* initially bare GaN(10-10), after replacing 2 N by 3 O at 4.1 places per nm², surface unit cell of 0.99 nm²: r2SCAN+rVV10 (remark: from a provisional projection) pre-modification mean ICOHP of the back bonds to N that survive, at surface Ga that becomes bonded to 2 added O -5.70 eV, average Ga-N back-bond ICOHP after surface modification (unbroken bonds, surface Ga with 2 added O) -6.12 eV
* ZrN(100) slab, initially bare, with S surface coverage of 2.4 atoms per square nanometre, surface unit cell of 0.84 nm²: r2SCAN+rVV10 (remark: from a provisional projection) pre-modification mean ICOHP of the back bonds to N that survive, at surface Zr that becomes bonded to 1 added S -3.69 eV, average Zr-N back-bond ICOHP after surface modification (unbroken bonds, surface Zr with 1 added S) -3.08 eV